First-principles data

PBEsol+D3(BJ) run on CsKRb2Te2 in P-3m1 finished: formation energy = -1.0 eV/atom
r2SCAN run on Co-Al compound Co2Al3 in P-3m1, trigonal finished: formation energy = -0.4 eV/atom
r²SCAN+D3(BJ) run on hafnium vanadium sulfide HfV2S6 in P-31m, trigonal finished: formation energy = -1.3 eV/atom
PET-OMAD-S (machine-learned potential) run on ordered In0.5AlGa0.5NSb in Pm, monoclinic finished: formation energy = -0.2 eV/atom
LDA run on Pb5S2Se3 in R-3m finished: formation energy = -0.6 eV/atom
PBEsol run on SrCaAlTaO6 in F-43m, cubic finished: formation energy = -3.1 eV/atom
r2SCAN run on Ta-Au compound TaAu3 in P-6m2, hexagonal finished: formation energy = 0.0 eV/atom
RPA@r²SCAN run on calcium manganese cobalt phosphide CaMnCoP2 in I-4m2, tetragonal (remark: doubtful: it includes the strain energy of another functional's geometry) finished: formation energy = -0.8 eV/atom
HSE06 run on lutetium manganese nickel germanide Lu2Mn3NiGe4 in C222, orthorhombic (remark: doubtful) finished: formation energy = -0.5 eV/atom
SevenNet-0 (machine-learned potential) run on Rb2K3LiO2Te in Pmm2 finished: formation energy = -1.2 eV/atom
MS0 run on ordered In0.75Ga0.25P0.25Sb0.75 in R3m, rhombohedral finished: formation energy = -0.1 eV/atom
HSE06 run on lanthanum platinum telluride LaPtTe in P-6m2, hexagonal finished: formation energy = -1.4 eV/atom
LDA run on Al6MoWCo4 in I4/mmm (remark: doubtful: it includes the strain energy of another functional's geometry) finished: formation energy = -0.4 eV/atom
MS-B86bl run on Ag-Y compound AgY2 in P4/mmm, tetragonal finished: formation energy = -0.2 eV/atom
HSE06 run on Zr6Nb in R-3 finished: formation energy = 0.1 eV/atom
PET-OMat-S (machine-learned potential) run on Sn4Se3S in Cm finished: formation energy = -0.4 eV/atom
MS-PBEl run on Li-V-Os-Sn compound LiVOsSn in F-43m, cubic finished: formation energy = -0.2 eV/atom
BEEF-vdW run on BaSrLa2F10 in C2 finished: formation energy = -4.2 eV/atom
PBEsol run on Zr-Ti-Os compound Zr2TiOs3 in P-3m1, trigonal finished: formation energy = -0.6 eV/atom
HSE06 run on NbNi2Si2 in I4/mmm finished: formation energy = -0.7 eV/atom
SCAN run on ordered Zr2Si0.5Sn0.5 in I422, tetragonal (remark: doubtful: it includes the strain energy of another functional's geometry) finished: formation energy = -0.7 eV/atom
PBEsol run on Ba2NaIn in Fm-3m finished: formation energy = -0.2 eV/atom
r²SCAN-L run on Mg-Rh-Ni compound Mg4RhNi in P4/mmm, tetragonal finished: formation energy = -0.3 eV/atom
SevenNet-l3i5 (machine-learned potential) run on KAgZnS2 in P2/c finished: formation energy = -0.7 eV/atom